First-principles data

the aqueous oxidation of the Si-Ge bond of SiH(GeH3)2-GeH3 (a cluster model of SiGe) by H2SO5, 3 further explicit waters, etchant at 1 mol/L, its parts already together, one-step oxidation | ωB97M-V/C-PCM//B3LYP-D4 (remark: this method missed its lab check; the change with temperature is unreliable; another saddle is lower in this method; ωB97M-V's barriers for Ge and SiGe are far above those from measured etch rates) | per-bond log10 TST rate (rate in s⁻¹) for 1 M preassociated etchant at T = 80 °C -12.9 | per-bond log10 TST rate (rate in s⁻¹) for 1 M preassociated etchant at T = 130 °C -10.9
the aqueous cleavage of the Al-As bond of AlCl2(H2O)-AsH2 (a cluster model of AlAs) by H3PO4, 3 further explicit waters, etchant at 1 mol/L, a path on which the metal first binds the new group | ωB97M-V/C-PCM//B3LYP-D4 (remark: this method missed its lab check; the change with temperature is unreliable; the metal has fewer neighbors than in many solids, so may react far more easily than its film; the metal may hold too few waters; ωB97M-V's barriers on metals are below measured ones) | common logarithm of the transition-state theory (TST) rate per bond per second in 1 molar etchant at 80 °C 3.0 | common logarithm of the transition-state theory (TST) rate per bond per second in 1 molar etchant at 160 °C 4.7
germanium Ge-Ge bond oxidation (aqueous, oxidizer H$_{2}$O$_{2}$, cluster model Ge(OH)F$_{2}$-GeH$_{3}$), 3 additional explicit water molecules, 1 M etchant, stepwise oxidation | PBE0-D3(BJ)/SMD//B3LYP-D4 (remark: this method missed its lab check; the change with temperature is unreliable; B3LYP-D4 and ωB97M-V disagree, so the saddle may be misplaced; a lower path may exist; ωB97M-V's barriers for Ge and SiGe are far above those from measured etch rates) | common logarithm of the transition-state theory (TST) rate per bond per second in 1 molar etchant at 80 °C -4.4
arsenic-doped silicon cluster model SiH$_{2}$(OH)–AsH$_{2}$ undergoing Si–As bond cleavage by NH$_{2}$O⁻ (aq), 3 added explicit waters, c(etchant) = 1 mol/L, along the associative path | PBE0-D3(BJ)/SMD//B3LYP-D4 (remark: this method missed its lab check; the change with temperature is unreliable) | common logarithm of the transition-state theory (TST) rate per bond per second in 1 molar etchant at 80 °C 7.3
Y–O bond cleavage in Y(OH)$_{2}$(H$_{2}$O)-OY(OH)$_{2}$(H$_{2}$O) (a cluster model of Y$_{2}$O$_{3}$) by HCl in aqueous solution, with 3 extra waters treated explicitly, 1 mol L⁻¹ preassembled etchant, metal first coordinates the incoming group | PBE0-D3(BJ)/SMD//B3LYP-D4 (remark: this method missed its lab check; the change with temperature is unreliable; the metal has fewer neighbors than in many solids, so may react far more easily than its film; the metal may hold too few waters; ωB97M-V's barriers on metals are below measured ones; forms with a further bridge, which can be much lower, were left out) | per-bond log10 TST rate (rate in s⁻¹) for 1 M preassociated etchant at T = 80 °C 6.0
the aqueous cleavage of the Si-C bond of Si(OH)3-CH3 (a cluster model of a low-k organosilicate) by HF, 1 further explicit water, etchant at 1 mol/L, associative path | ωB97M-V/C-PCM//B3LYP-D4 (remark: this method missed its lab check; the change with temperature is unreliable) | common logarithm of the transition-state theory (TST) rate per bond per second in 1 molar etchant at 80 °C -17.7
reaction SiH$_{2}$(SiH$_{3}$)-SiH$_{3}$ + F⁻ (Si-Si cleavage, aqueous, Si cluster model), 6 added explicit waters, c(etchant) = 1 mol/L, along the associative path | LC-ωPBE-D3(BJ)/SMD//B3LYP-D4 (remark: this method missed its lab check; the change with temperature is unreliable) | common logarithm of the transition-state theory (TST) rate per bond per second in 1 molar etchant at 80 °C -5.7
aqueous cleavage of the Si-O bond of Si(SiH3)3-OH (a cluster model of silicon) by water (helped by H3PO4), extra explicit H2O: 3, etchant: 1 mol/L, pathway: direct, no adduct | LC-ωPBE-D3(BJ)/SMD//B3LYP-D4 (remark: this method missed its lab check; the change with temperature is unreliable) | common logarithm of the transition-state theory (TST) rate per bond per second in 1 molar etchant at 80 °C 0.7 | common logarithm of the transition-state theory (TST) rate per bond per second in 1 molar etchant at 160 °C 1.0